{"formula": "zero-bias MIM junction of FE Hf0.5Zr0.5O2(001) (Pca2_1) with Mo(110) on both sides", "case": "8 cation planes thick, ordered alloy, bcc Mo strained to fit the film, abrupt single-domain model, polarization counted from cubic fluorite, polarized from bottom to top, with one O vacancy between cation planes 6 and 7 from the bottom, on a site that is fourfold in the bulk, one per 79 Å², neutral cell, planes counted from the interface that the polarization points away from", "xc": "r²SCAN+rVV10", "remark": "not checked against measurements", "defect-induced band shift relative to the Fermi level in cation plane 7 [eV]": 0.08, "defect-induced band shift relative to the Fermi level in cation plane 8 [eV]": 0.02}